First-principles data

Within rev-vdW-DF2//r2SCAN+rVV10, the reaction O-H* + MoCl5 → O-MoCl4* + HCl at a full inhibitor layer of FC6H4NH2 (bound by FC6H4NH2 + OH* → C6H5NF* + H2O; 3.6 per nm²), less one molecule per cell, on amorphous Al2O3 surface with an OH density of 7.2 nm⁻² (1.11 nm² cell) (remark: not checked against measurements; one patch of a glass that a learned potential made; other bonds change too; the slab has a lower form) is found to have a ΔE, separated reactants → adsorbed products of -0.66 eV and an energy of the separated products relative to the separated reactants of -0.69 eV.
Within transition-state theory on optB88-vdW//r2SCAN+rVV10, the reaction Si(OH)(OtBu)3 → C12H27O4Si* + H* (by O-H scission, and then H2O leaves to the gas; Si(OH)(OtBu)3 = tris(tert-butoxy)(hydroxy)silane) at a full inhibitor layer of (dimethylamino)trimethylsilane (bound by SiMe3(NMe2) + H* → SiC3H9* + C2H7N; 2.8 per nm²) on amorphous SiO2 surface with an OH density of 4.1 nm⁻² (1.45 nm² cell, gas at 10 Pa) (remark: not checked against measurements; a higher saddle may lie on the way; an unconfirmed saddle; one patch of a glass that a learned potential made; the slab has a lower form; with estimated vibrations) is found to have a log10 of the net turnover frequency in s⁻¹ at 150 °C, neglecting competing reactions of -26.3, a log10 of the net turnover frequency in s⁻¹ at 250 °C, neglecting competing reactions of -22.1 and a log10 of the net turnover frequency in s⁻¹ at 350 °C, neglecting competing reactions of -19.2.
Within transition-state theory on r2SCAN+rVV10, Mo(CO)6 adsorbed on a full inhibitor layer of octylphosphonic acid (bound by OctPO3H2 → PC8H18O3* + ½ H2; 5.0 per nm²) on bare TiN(100) slab (1.78 nm² cell) (remark: not checked against measurements; with estimated vibrations) is found to have an activation energy of non-dissociative desorption at 250 °C (Arrhenius) of 0.44 eV, a log10(A_des / s⁻¹) for molecular desorption at 250 °C of 16.4, a log10 k_des (k_des in s⁻¹) for desorption of the intact molecule at 150 °C of 11.2, a log10 k_des (k_des in s⁻¹) for desorption of the intact molecule at 250 °C of 12.2 and a log10 k_des (k_des in s⁻¹) for desorption of the intact molecule at 350 °C of 12.9.
The reaction Si-H* + MoCl5 → Si-Cl* + MoHCl4 on Si(100)-(2×1), with one OH and one H on each dimer, and every OH on the same side of the row (1.18 nm² cell) was studied in optB88-vdW//r2SCAN+rVV10 (remark: r2SCAN+rVV10 missed its lab check on barriers; a lower path may exist), where its E_TS relative to the separated reactants equals -0.42 eV.
The reaction Ru(tmm)(CO)3 → C7H5O3Ru* + H* (by C-H scission; Ru(tmm)(CO)3 = tricarbonyl(trimethylenemethane)ruthenium) on bare Cu(100) (1.01 nm² cell, gas at 10 Pa) was studied in transition-state theory on r2SCAN+rVV10 (remark: this method missed its lab check on sticking probabilities; assumes that the H is carried off; the adsorbed molecule has a nearly broken bond), where its log10 of the net turnover frequency in s⁻¹ at 150 °C, neglecting competing reactions equals -5.7, its log10 of the net turnover frequency in s⁻¹ at 250 °C, neglecting competing reactions equals -2.2, its log10 of the net turnover frequency in s⁻¹ at 350 °C, neglecting competing reactions equals 0.2 and its log10 of the net turnover frequency in s⁻¹ at 450 °C, neglecting competing reactions equals 1.9.
Within transition-state theory on optB88-vdW//r2SCAN+rVV10, H2 adsorbed on hydroxylated monoclinic ZrO2(-111), with 4.5 bridging OH per nm², carrying the product of O-H* + Ru(cymene)(chd) → O-Ru(cymene)(chd·H)* (1.33 nm² cell, gas at 10 Pa) (remark: not checked against measurements) is found to have a lg θ_eq for molecular adsorption at 250 °C, with no reactions considered of -8.8.
Within transition-state theory on r2SCAN+rVV10, HfCl4 adsorbed on a full inhibitor layer of p-toluidine (bound by toluidine + OH* → C7H8N* + H2O; 4.2 per nm²) on amorphous HfO2 surface with an OH density of 6.7 nm⁻² (1.19 nm² cell, gas at 10 Pa) (remark: not checked against measurements; one patch of a glass that a learned potential made; with estimated vibrations) is found to have a lg θ_eq for molecular adsorption at 250 °C, with no reactions considered of -9.7.
An inhibitor layer of (tert-butyl)(dimethylamino)dimethylsilane (bound by SiMe2(tBu)(NMe2) → SiC8H20N* + ½ H2) on bare W(110) (1.48 nm² cell) was studied in optB88-vdW//r2SCAN+rVV10 (remark: r2SCAN+rVV10 missed its lab check on layers' densities and losses; its electronic state is in doubt), where its reaction energy per added molecule from 0 to 0.7 per nm² equals -1.30 eV.